Task: estimate the PBE0-D3(BJ)//ωB97X-D3(BJ) result for the gas-phase ion-pair dissociation e⁻ + WOS2 → WOS⁺ + S⁻ + e⁻ (remark: not checked against measurements).
Answer: thermochemical reaction threshold ΔE(0 K) 10.92 eV

Task: estimate the transition-state theory on HSE06-D3(BJ)//r2SCAN+rVV10 result for the reaction OH* + AcOH → OAc* + H2O (AcOH = acetic acid) on OH-terminated amorphous Al2O3 (7.2 OH nm⁻²) (1.11 nm² supercell, gas pressure 10 Pa) (remark: r2SCAN+rVV10 missed its lab check on sticking probabilities; includes a surface proton's move; one patch of a glass that a learned potential made; the slab has a lower form; with estimated vibrations).
Answer: E_a(from adsorbed state, 250 °C) in the Arrhenius rate law 0.59 eV and log10 of the forward rate constant from the adsorbed state (s⁻¹) at 250 °C 7.7

Task: estimate the ωB97X-D3(BJ) result for gaseous GaMe2(StBu)⁻ (doublet, anion of: (tert-butanethiolato)dimethylgallium).
Answer: Hirshfeld charge of the gallium atom 0.10 e, Hirshfeld fragment charge per coordinated methyl group -0.32 e, Hirshfeld charge on the tert-butanethiolato ligand -0.46 e, net Hirshfeld spin population at the Ga site 0.66, Hirshfeld N_α − N_β for each methyl ligand 0.1 and Hirshfeld spin population on the tert-butanethiolato ligand 0.15

Q: What does r2SCAN meta-GGA give for a silver atom occupying a gallium lattice site in beta-Ga2O3 (space group C2/m) (Ga site with 6 O ligands, mean bond length 2.00 Å, net spin moment 2 μB when the charge is 0 and 1 μB when it is -1) (remark: such values missed their lab check)?
A: The reorganisation energy λ for q = 0, starting at the q = -1 equilibrium geometry is 0.88 eV, the dimensionless Huang–Rhys coupling constant S for the defect relaxing in charge state 0 from its charge -1 geometry is 19, the effective vibrational quantum ħΩ at charge 0 along the generalized coordinate Q between charge states 0 and -1 is 38 meV, the reorganisation energy λ for q = -1, starting at the q = 0 equilibrium geometry is 0.92 eV, the dimensionless Huang–Rhys coupling constant S for the defect relaxing in charge state -1 from its charge 0 geometry is 22 and the effective vibrational quantum ħΩ at charge -1 along the generalized coordinate Q between charge states 0 and -1 is 35 meV.

Task: estimate the HISS result for a substitutional scandium atom in diamond cubic Si (space group Fd-3m) (total magnetization (μB): 0 for q = +1, 1 for q = 0, metastable minimum for q = 0) (remark: it has rearranged away from the named sites; such values missed their lab check).
Answer: vertical transition energy for radiative electron capture, initial charge state +1 0.84 eV, vertical electron photoionization energy of the defect in charge state 0 1.02 eV, E_em^vert (h⁺ capture, initial q = 0) 0.40 eV and vertical valence-band-to-defect transition energy, initial charge +1 0.58 eV

Task: estimate the HSE06-D3(BJ)//r2SCAN+rVV10 with a CCSD(T) cluster correction result for the etch step (*O)SiF3 + SF4(g) → *OSF3 + SiF4(g) (SF4 breaking the last Si-O back bond; once the site has reacted with 2 HF) on amorphous SiO2 with 4.1 OH per nm² (at the Si that starts bonded to F at 1.56, F at 1.57, F at 1.57 and O at 1.60 Å, whose 1.60 Å bond breaks, 1.45 nm² cell) (remark: not checked against measurements; a better way to the gas may need less; one patch of a glass that a learned potential made; one site of one small amorphous model; the surface is metastable, as it has a lower form).
Answer: desorption energy E_des of the volatile product 0.39 eV

Task: estimate the rev-vdW-DF2//r2SCAN+rVV10 result for TiCl4 adsorbed on bare monoclinic HfO2(-111) (coverage 0.76 per nm², intact) (remark: not checked against measurements).
Answer: E_ads (negative for stable adsorption) -2.56 eV

Task: estimate the RPBE on rescaled r2SCAN geometries result for the H-N interstitial pair in Ta (space group Im-3m) (108-site cell, d(H–N) = 4.08 Å, 1 host neighbor in common, CN(H–Ta) = 4, CN(N–Ta) = 6) (remark: not checked against measurements).
Answer: binding energy E_b (positive values indicate an attractive interaction) 0.054 eV

Task: estimate the r2SCAN+rVV10 result for the reaction Mo(MeCp)(CO)2(NO) → O* + C8H7MoNO2* (Mo(MeCp)(CO)2(NO) = dicarbonyl(methylcyclopentadienyl)(nitrosyl)molybdenum) at a full inhibitor layer of acetylacetone (enol) (bound by Hacac → C5H7O2* + ½ H2; 3.3 per nm²) on bare Mo(110) slab (simulation cell cross-section 1.54 nm²) (remark: not checked against measurements; a spectator ligand has slipped on or left its metal; the inhibitors move aside, over an unknown barrier).
Answer: ΔE, separated reactants → adsorbed products -1.26 eV

Q: What does HSE06 + transition-state theory with a kT/h prefactor give for near-interfacial V_O in an amorphous Al2O3/In3GaZn2O8 bilayer, both layers amorphous (2.4 Å into the amorphous In3GaZn2O8 from interface 2, total charge 0, reaction: the O vacancy + H2 → 2 H on its cations) (remark: one path at one site in one model; not checked against measurements)?
A: The common logarithm of the forward rate coefficient in s⁻¹, with zero-point correction, at 125 °C is -4.5, the common logarithm of the forward rate coefficient in s⁻¹, with zero-point correction, at 400 °C is 2.8, the log10 of the reverse-reaction rate per second with zero-point vibrational energy correction, 125 °C is 0.5 and the log10 of the reverse-reaction rate per second with zero-point vibrational energy correction, 400 °C is 5.8.

Q: What does HSE06 on r2SCAN geometries give for an O atom (bonded to 1 In, 1 Ga and 1 Zn at 1.83 to 2.12 Å) in amorphous mixed oxide of indium, gallium and zinc in the atomic proportions 4:2:3 (melt-quench model no. 3, without defects) (remark: such values missed their lab check; a learned potential made the glass)?
A: The nuclear quadrupole coupling constant C_Q of ¹⁷O is 4.74 MHz.

Task: estimate the r2SCAN+rVV10 result for benzotriazole adsorbed on bare anatase TiO2(101) (molecular adsorbate, areal density 0.86 nm⁻²).
Answer: surface distortion energy 0.27 eV, adsorbate contribution to the deformation energy 0.06 eV, interaction energy of adsorbate and substrate frozen in their adsorbed geometries -1.73 eV and nonlocal vdW term of the adsorption energy -0.32 eV

Task: estimate the r2SCAN meta-GGA result for an O atom (bonded to 4 In; 3.28 Å from the defect) at interstitial H (charge +1; as a hydroxyl; nearest metals In at 2.5 Å, In at 2.7 Å, Ga at 2.7 Å, In at 2.8 Å and In at 2.9 Å) in amorphous mixed oxide of indium, gallium and zinc in the atomic proportions 10:1:1 (remark: not checked against measurements; a learned potential made the glass; includes a lasting rearrangement of the glass; without the cell's charged background, about 0.2 eV higher per unit of positive charge; with the core hole its sign may differ).
Answer: initial-state chemical shift of the O 1s binding energy from its mean in the defect-free film 0.16 eV and initial-state O 1s core-level binding energy shift relative to the same atom in the defect-free structure 0.10 eV

Q: What does HSE06 ΔSCF on r2SCAN geometries give for a Zn atom (neighbours O at 1.96, 2.04 and 2.35 Å; H at 1.60 Å; nearest metal Ga at 2.64 Å; 1.6 Å from the defect) at an O vacancy holding one H (charge -1; as H on metal; the missing O was bonded to 1 Ga and 3 Zn; nearest metals Ga at 1.5 Å, Zn at 1.7 Å, Zn at 1.8 Å, Zn at 2.0 Å and Ga at 3.3 Å) in amorphous Ga-Zn-O with Ga:Zn = 1:1 (remark: not checked against measurements; a learned potential made the glass; metals trap two of the electrons, and in HSE06 such forms are almost never as stable as charge +1; without the cell's charged background, about 0.2 eV higher per unit of positive charge)?
A: The Zn 2p core-level binding energy shift relative to the Zn average in the defect-free film is 0.53 eV.

Task: estimate the DD-RSH-CAM result for a scandium atom occupying a niobium lattice site in zeta-Nb2O5.
Answer: ZPL position for electron capture by a center of charge -1 2.92 eV, structural relaxation energy after a defect of charge -1 captures an electron 1.76 eV, avg. phonon energy (e⁻ capture at q = -1) 53 meV, S (Huang–Rhys, lower bound) for e⁻ capture at q = -1 33.0, classical activation energy for non-radiative electron capture by a centre of charge -1 0.19 eV and PL band maximum ħω_max for radiative capture of a CBM electron in charge state -1 1.17 eV

Task: estimate the r2SCAN meta-GGA result for an In atom (bonded to 6 O; to 5 O without the defect; 3.90 Å from the defect) at an O vacancy holding one H (charge -1; as H on metal; the missing O was bonded to 1 In and 2 Ga; nearest metals In at 1.5 Å, Ga at 1.7 Å, Ga at 2.7 Å, Ga at 3.5 Å and In at 3.7 Å) in amorphous In-Ga-O with In:Ga = 1:1 (remark: not checked against measurements; a learned potential made the glass; metals trap two of the electrons, and in HSE06 such forms are almost never as stable as charge +1; without the cell's charged background, about 0.2 eV higher per unit of positive charge; with the core hole its sign may differ).
Answer: initial-state chemical shift of the In 1s binding energy from its mean in the defect-free film -0.35 eV and initial-state In 1s core-level binding energy shift relative to the same atom in the defect-free structure -0.16 eV

Task: estimate the HISS result for near-interfacial V_O in an amorphous Al2O3/InGaZnO4 bilayer, both layers amorphous (6.4 Å into the amorphous InGaZnO4 from interface 1, total charge 0, reaction: the O vacancy + H2 → 2 H on its cations) (remark: one path at one site in one model; an end point may not be fully relaxed; not checked against measurements).
Answer: energy of the initial state with respect to the neutral site plus free H2 0.42 eV and relative energy of the final state (zero: separated neutral site and H2 gas molecule) 0.81 eV

Q: What does RPBE-D3(0) on r2SCAN+rVV10 geometries give for one NO molecule on free-standing monolayer h-BN with a triangular nine-atom hole (six B and three N) whose 9 rim atoms each carry one H (at the transition state for passing through)?
A: The total magnetic moment μ_tot (spin contribution) is 1 Bohr magnetons.

Q: What does harmonic transition-state theory on r2SCAN+rVV10//rev-vdW-DF2 give for the Al-terminated γ-TiAl(110) surface reaction TiI4* + Al(N(CH3)2)2* → TiI3* + Al(N(CH3)2)2I* (remark: the same calculation in rev-vdW-DF2 missed its lab check on barriers; the energy of spin polarization is rev-vdW-DF2's; the program warned about an electronic state; close to its periodic image, so may depend on the cell's size; the slab's lower magnetic state isn't used)?
A: The common logarithm of the rate constant of the back reaction in s⁻¹ per site, at 300 °C and unit coverages is -1.5.

Task: estimate the r2SCAN meta-GGA result for interstitial H next to interstitial O in InGaZnO4 (space group P2/m) (Ga and Zn ordered in rows, charge -1).
Answer: QTAIM charge of a single O atom 0.5 Å away from the defect centre -1.26 e, mean Bader charge per atom for 2 Zn atoms lying 2.1 Å from the defect center 1.36 e, QTAIM charge of a single Ga atom 2.1 Å away from the defect centre 1.97 e, mean Bader charge per atom for 3 O atoms lying 2.3 Å from the defect center -1.29 e, mean Bader charge per atom for 2 O atoms lying 2.5 Å from the defect center -1.31 e and QTAIM charge of a single O atom 2.6 Å away from the defect centre -1.31 e

Q: What does B2GP-PLYP-D3(BJ)//ωB97X-D3(BJ) give for the gas-phase dissociative ionization e⁻ + ZrCl3(acac) → ZrCl3 + acac⁺ (rearranged) + 2 e⁻ (acac: acetylacetonato) (remark: not checked against measurements)?
A: The thermochemical reaction threshold ΔE(0 K) is 13.69 eV.

Task: estimate the r2SCAN-D4//ωB97X-D3(BJ) result for the gas-phase dissociative ionization e⁻ + MoF5(NHMe) → MoF5 + NHMe⁺ (rearranged) + 2 e⁻ (remark: not checked against measurements).
Answer: thermochemical reaction threshold ΔE(0 K) 8.59 eV

Task: estimate the rev-vdW-DF2 result for COS adsorbate on a clean CoSi2(111) substrate ending in a Si/Co/Si trilayer (coverage 0.91 per nm², reacted: split into CO (on Co) and S (on Co and Si), 1 S-C bond opened) (remark: not checked against measurements; other products may be lower).
Answer: reactive adsorption energy E_ads vs. gas-phase adsorbate (more negative = stronger binding) -2.33 eV

Q: What does harmonic transition-state theory on r2SCAN+rVV10//rev-vdW-DF2 give for the step in which adsorbed MoI4 and adsorbed SiH3 react to give adsorbed MoI3 and adsorbed SiH3I on Si-terminated Mo3Si(110) (remark: the same calculation in rev-vdW-DF2 missed its lab check on barriers; only an estimate, as no saddle converged)?
A: The common logarithm of the rate constant of the back reaction in s⁻¹ per site, at 300 °C and unit coverages is -2.8.

Task: estimate the r2SCAN+rVV10//rev-vdW-DF2 result for the elementary step CH3N(CH2)CH2O* + * → CH3N(CH2)CH2* + O* on Cu(111) (remark: the same calculation in rev-vdW-DF2 missed its lab check; no saddle was found on the path).
Answer: ΔE_max of the proposed path vs. adsorbed reactant 0.64 eV

Q: What does HSE06 on r2SCAN+rVV10 geometries give for P21/c Hf0.5Zr0.5O2 with 3.12% of the cations replaced by Ca, charge-balanced by O vacancies at 1.56% site concentration (polar-phase (111) in-plane lattice, ε_∥ = +2%, this phase in its lowest-energy epitaxial orientation, single quasirandom Zr16Hf15CaO63 supercell) (remark: not checked against measurements)?
A: The energy difference from the polar Pca2_1 film, E − E_film(Pca2_1) is -4.6 meV per formula unit.

Q: What does r2SCAN+rVV10 give for polar orthorhombic (space group No. 29) Hf0.5Zr0.5O2 co-substituted with La (3.12% of cation sites) and Sc (3.12% of cation sites) plus compensating O-site vacancies (1.56% of O sites) (zero stress, one Hf15Zr15LaScO63 SQS supercell, coherent switching path through the t-phase) (remark: the tetragonal structure is distorted)?
A: The mean anion–cation relative displacement is 0.529 Å and the path-averaged dynamical charge of the anion is -1.96 e.

Q: What does HSE06 hybrid DFT give for an indium atom occupying a silicon lattice site in hafnon (HfSiO4) (remark: the host's gap may be too narrow; not checked against measurements)?
A: The trap level E_t − E_v (1-/3-) is 6.06 eV and the trap depth E_c − E_t (1-/3-) is 1.16 eV.

Q: What does transition-state theory on r2SCAN+rVV10 (no better than guessing on published processes) give for the initial uptake of RuO4 after the inhibitor C6H6 (100 Pa; a full layer wherever it stays) on bare Ru(0001) as against amorphous SiO2 with 4.1 × 10¹⁴ OH/cm² (at 10 Pa precursor) (remark: this method missed its lab check on sticking probabilities; first steps on ideal surfaces, not a film's selectivity; one patch of a glass that a learned potential made; the limits are for a further step that takes 1 s or no time; the slab has a lower form; this approach missed its lab check on selectivity; uptake on Ru(0001) may be too high)?
A: The log10 uptake-rate ratio, Ru(0001) over SiO2, at 150 °C (lower bound) is 11.3, the log10 uptake-rate ratio, Ru(0001) over SiO2, at 250 °C (lower bound) is 10.0, the upper limit of the common logarithm of the uptake rate on Ru(0001) divided by that on SiO2, 150 °C is 23.4 and the upper limit of the common logarithm of the uptake rate on Ru(0001) divided by that on SiO2, 250 °C is 22.0.

Q: What does transition-state theory on r2SCAN+rVV10 (no better than guessing on published processes) give for the initial uptake of (cyclopentadienyl)trimethoxohafnium with no inhibitor on bare Co(0001) as against amorphous SiO2 with 4.1 × 10¹⁴ OH/cm² (at 10 Pa precursor) (remark: this method missed its lab check on sticking probabilities; first steps on ideal surfaces, not a film's selectivity; one patch of a glass that a learned potential made; the slab has a lower form; this approach missed its lab check on selectivity; uptake on Co(0001) may be too high)?
A: The log10[uptake rate on Co(0001) / uptake rate on SiO2] at 150 °C is 0.0, the log10[uptake rate on Co(0001) / uptake rate on SiO2] at 250 °C is 0.0 and the log10[uptake rate on Co(0001) / uptake rate on SiO2] at 350 °C is 0.6.

Task: estimate the DFT (PBEsol) result for a single Ru adatom on Rh(111) covered by one pseudomorphic Cu layer (remark: not checked against measurements; the adatom is metastable, as it's lower once it enters or rearranges the surface; it may sink or react before it hops; it's partly embedded in the top layer; functionals disagree on its spin; the added element's arrangement is assumed).
Answer: E_d (hopping, easiest direction) 0.580 eV and activation barrier for atomic exchange between the adatom and the surface layer 0.122 eV

Q: What does PBE0-D3(BJ)/SMD//B3LYP-D4 give for Ge–O bond cleavage in Ge(OH)2F-OSiH3 (a cluster model of SiGe oxide) by HF and H3O⁺ in aqueous solution (explicit solvation by 3 extra waters, 1 molar etchant in preassociated form, associative channel) (remark: this method missed its lab check)?
A: The Gibbs energy of activation at 25 °C taken as the largest increase from the reactants or any preceding minimum is 45.0 kJ mol⁻¹ and the base-10 logarithm of the per-bond Eyring rate in s⁻¹ at 25 °C and a pre-associated etchant concentration of 1 mol L⁻¹ is 4.9.